Simulation summary

PET-OMat-S (machine-learned potential) gives AlNb4 (C2/m) a formation energy from the elements of -0.09 eV per atom.
OFR2 gives YPd₂Ge₂ (I4/mmm) a DOS within ~0.2 eV of EF of 0.516 states/eV per atom.
rVV10 predicts that PN2Br5 (P1) has a mass density of 3.179 g/cm3, a mean nearest-neighbour distance of 2.038 Å, a unit-cell edge length a of 5.770 Å, a length of lattice vector b of 5.921 Å, a lattice constant c of 7.514 Å and an average Br-site bond length (first coordination sphere) of 2.374 Å.
HSE06 gives TiV₂Mo (Fm3̄m) a calculated bandgap of 0.00 eV.
vdW-DF3-opt2 predicts that ordered Mg₀.₂₅Cd₀.₇₅ (Pm3̄m) has a DOS within ~0.2 eV of EF of 0.376 states/eV per atom and a Fermi-surface average of vF of 12.55 10⁵ m/s.
PET-MAD-S 1.6 (machine-learned potential) gives PtPd₂Cu (P4/mmm) (remark: without LO-TO splitting) an ω_max(Γ) of 227 cm^-1.
HSE06 gives Ta2WCN2 (Pm) (on the lattice of Ta2NbCN2) a DOS within ~0.2 eV of EF of 0.099 states/eV per atom.
r²SCAN+SOC predicts that CrHfAs₂ (P3̄m1) (biaxially strained by -2% in the (0001) plane) has a DOS within ~0.4 eV of EF of 0.388 states/eV per atom, a maximum local spin moment of 3.224 μB and a maximum absolute site-resolved orbital moment m_orb of 0.020 μB.
HSE03 gives Mg₃RhCd₂ (P4/mmm) a calculated bandgap of 0.00 eV.
HSE06 gives RbSiH₂ (C2) a calculated bandgap of 2.91 eV.
GGA-PBEsol gives Cs₂RbMg₃H₉ (R3̄m) a bulk modulus K of 25 GPa.
OFR2 gives Y₆Sb₃TeSe₂ (C2/m) a DOS within ~0.4 eV of EF of 0.386 states/eV per atom and a ΔH_mix relative to Y₂SbTe (P4/mmm) and Y₂SbSe (P4/mmm) of -1.115 meV per atom.
r²SCAN predicts that MgMnCo₂ (P4/mmm) (biaxially strained by -2.25% in the (001) plane) has a mean atomic volume of 12.2 A^3/atom.
r²SCAN gives Zr8Fe3Ni (P422) (remark: without LO-TO splitting) an ω_max(Γ) of 263 cm^-1.
LAK predicts that Sc6Sn2O (Fm-3m) has a DOS within ~0.2 eV of EF of 1.279 states/eV per atom.
GGA-PBEsol gives BaMg (Pm3̄m) an elastic tensor component C44 of 19.50 GPa, a VRH Poisson's ratio of 0.216, a longitudinal sound velocity vl (polycrystalline) of 3.188 km/s, a polycrystalline transverse sound velocity of 1.918 km/s and a Debye temperature ΘD from the average sound velocity of 185.9 K.
HSE06 predicts that infinite-layer CaCuO₂ has a formation energy from the elements of -1.73 eV per atom.
PBEsol+D3 gives GaB₅P₆ (P31m) a hole conductivity effective mass (directional harmonic mean) of 0.338 m0 and a ΔH_mix relative to GaP (P63mc) and BP (P63mc) of 102.6 meV per atom.
r²SCAN gives ordered Sc₀.₂₅In₀.₂₅Al₀.₅N (C2/m) (remark: doubtful: two programs disagree under PBEsol) a hole conductivity effective mass (directional harmonic mean) of 0.577 m0.
MACE-MPA-0 (machine-learned potential) gives LuC8 (P6/mmm) a mean atomic volume of 9.8 A^3/atom.
GGA-PBEsol predicts that ScInSe2 (R-3m) has a Hill shear modulus of 28.17 GPa, a polycrystalline Young's modulus (Hill) of 70.40 GPa, an elastic tensor component C11 of 84.40 GPa, an elastic tensor component C12 of 23.06 GPa, an elastic tensor component C13 of 29.61 GPa and an elastic tensor component C33 of 88.61 GPa.
GGA-PBEsol gives Al3NPAs (Imm2) a calculated minimum direct energy gap of 0.409 eV.
HSE06 predicts that ordered LiMg₀.₅Zn₀.₅ (Fm3̄m) has a calculated bandgap of 0.00 eV.
MACE-MPA-0 (machine-learned potential) predicts that ordered AlAs₀.₂₅Sb₀.₇₅ (R3m) has a mean atomic volume of 28.2 A^3/atom.